Simulation summary

formula, symmetry, functional, volume per atom [A^3/atom]
Sn2ZnSb2, P3m1, HSE06, 28.0
Cu3V, "P63/mmc, hexagonal", r2SCAN, 12.5